Simulation summary

Si: the Si(001) surface with 1 As, 1 P and 4 H added, structure 52ed40 by PBEsol -> net change in energy since the start -2.22 eV